Computed values

amorphous InGaZnO4, In atom (with a share of the trapped electrons; neighbours O at 2.10, 2.13, 2.15 and 2.20 Å; nearest metal Ga at 2.97 Å; 3.29 Å from the defect) at interstitial H (charge -1; as a hydroxyl; nearest metals Zn at 2.4 Å, Ga at 2.4 Å, Zn at 2.7 Å, In at 3.1 Å and In at 3.3 Å) by r2SCAN ΔSCF (remark: not checked against measurements; a learned potential made the glass; metals trap two of the electrons, and in HSE06 such forms are almost never as stable as charge +1; includes a lasting rearrangement of the glass; without the cell's charged background, about 0.2 eV higher per unit of positive charge) -> core-level In 3d binding-energy shift (relative to its element's mean in the defect-free film) -0.28 eV